{"formula": "the gas-phase protolysis NbH3Cp2 + N2H4 → NbH2(NH2NH)Cp2 + H2", "xc": "ωB97X-D3(BJ)", "Nb-N distance (new bond in the first product) [Å]": 2.06, "Nb-N Mayer bond order (new bond in the first product)": 0.97, "Hirshfeld charge on the Nb in the first product [e]": 0.55, "H-H distance (new bond in the second product) [Å]": 0.76, "H-H Mayer bond order (new bond in the second product)": 1.00}